| crystal | symmetry | case | functional | result |
|---|---|---|---|---|
| Co$_3$RuGa$_4$ | Pmmm | - | r2SCAN | cell volume per atom 12.2 Å3/atom |
| KAg$_2$Cl$_3$ | P$\bar{3}$m1 | - | AFQMC on the volume (with the RPA's size correction) | V$_0$ (AFQMC) 23.53 Å3/atom; AFQMC volume correction 0.9 %; bulk modulus from auxiliary-field quantum Monte Carlo 43.2 GPa |
| MgIn$_2$SnN$_4$ (102) surface | I$\bar{4}$2m | - | r2SCAN | γ$_{surf}$ 1.70 J m-2 |
| Y$_3$Ni$_2$Zn$_9$ (001) surface | Immm | no spin | r2SCAN | γ$_{surf}$ 1.13 J m-2 |
| BaPtH6 | R-3m | - | HSE06 | calculated direct gap E$_g$^dir 3.74 eV |
| Ti$_3$Sn (221) surface | Pm$\bar{3}$m | - | r2SCAN | γ$_{surf}$ 1.67 J m-2 |
| Be2Si2AsP3 | C2 | - | diffusion Monte Carlo on cohesion (with LDA's fixed nodes) | DMC atomization energy per atom 4.06 eV per atom |
| Zr2Ir | I4/mcm | (211) surface | r2SCAN | γ$_{surf}$ 1.89 J m-2 |